According to rev-vdW-DF2, the reaction Rh(C2H4)2(Cp)* → Rh(C2H4)2* + (Cp)* on Rh(211) precovered with 11.2 H per nm² (cell cross-section 1.78 nm^2) (remark: this method missed its lab check on clean surfaces' barriers; no saddle, as the path falls straight to the products) has an E_max of the proposed path vs. gas-phase reactant of -2.06 eV.
At the r2SCAN+rVV10//rev-vdW-DF2 level, the reaction Ni(CH2CHCH2)(Cp)* → Ni(Cp)* + CH2CHCH2* on Ni/Si-terminated NiSi(111) precovered with 7.8 Ni per nm² (cell cross-section 1.16 nm^2) (remark: the same calculation in rev-vdW-DF2 missed its lab check on clean surfaces' barriers; the barrier may be far too high, as the top wasn't joined to the reactant; a lower path, on which other bonds change too, may exist; no saddle, as the path falls straight to the products) shows an E_max of the proposed path vs. gas-phase reactant of -3.79 eV.
According to r2SCAN+rVV10//rev-vdW-DF2, Ir(211): BH2OC(CH3)(CHC(CH3)(O))* -> BHOC(CH3)(CHC(CH3)(O))* + H* (remark: the same calculation in rev-vdW-DF2 missed its lab check; the path may not begin at the reactant's pose; no saddle, as the path falls straight to the products) has an E_max of the proposed path vs. gas-phase reactant of -3.14 eV.
According to optB88-vdW//rev-vdW-DF2, the reaction Ti(CH3)2Cp2* → Ti(CH3)Cp2* + CH3* on Si-terminated C54-TiSi2(111) precovered with 2.8 (Cp) per nm² (1.82 nm² cell) (remark: the same calculation in rev-vdW-DF2 missed its lab check on clean surfaces' barriers; any barrier to entering the layer is left out; no saddle, and the path may rise further) has an E_max of the proposed path vs. gas-phase reactant of -0.75 eV.
According to rev-vdW-DF2, the dissociation of adsorbed Al(CH3)2Cl into adsorbed Al(CH3)2 and Cl on Al/Co-terminated CoAl(110) at a preadsorbed Co coverage of 17.6 nm⁻² (cell cross-section 0.91 nm^2) (remark: this method missed its lab check on clean surfaces' barriers; no saddle, as the path falls straight to the products; a reactant or product has no intact minimum; further bonds break past the saddle) has an E_max of the proposed path vs. gas-phase reactant of -1.91 eV.
According to optB88-vdW//rev-vdW-DF2, the reaction Sc(MeCp)3* → Sc(MeCp)2* + (MeCp)* on Al/Sc-terminated Al3Sc(111) precovered with 2.0 (MeCp) per nm² (2.03 nm² cell) (remark: the same calculation in rev-vdW-DF2 missed its lab check on clean surfaces' barriers; the barrier may be too high, as the path starts above the reactants' lowest state; the surface itself rearranges; the layer rearranges into a higher form than its reference, and a lower one may exist; any barrier to entering the layer is left out; no saddle, and the path may rise further) has an E_max of the proposed path vs. gas-phase reactant of -0.88 eV.
At the optB88-vdW//rev-vdW-DF2 level, the elementary step MoO2Cl2* → MoOCl2* + O* on Mo3Si(110) (Si termination) with CH3 pre-adsorbed at 7.4 per nm² (cell cross-section 1.35 nm^2) (remark: the same calculation in rev-vdW-DF2 missed its lab check on clean surfaces' barriers; the layer has a lower arrangement that the search missed; the barrier may be far too high, as the path may not begin at the reactant's lowest pose; the layer rearranges into a higher form than its reference, and a lower one may exist; the barrier may be far too high, as the top wasn't joined to the reactant; no saddle, as the path falls straight to the products) shows an E_max of the proposed path vs. gas-phase reactant of -0.47 eV.
According to r2SCAN+rVV10//rev-vdW-DF2, RuOF4* dissociation to RuF4* + O* on Al/Ru(0001) with 13.8 Al atoms/nm² (supercell area of 1.02 nm²) (remark: the same calculation in rev-vdW-DF2 missed its lab check on clean surfaces' barriers; no saddle, as the path falls straight to the products; further bonds break past the saddle; the top lies below the separated reactants or products) has an E_max of the proposed path vs. gas-phase reactant of -8.89 eV.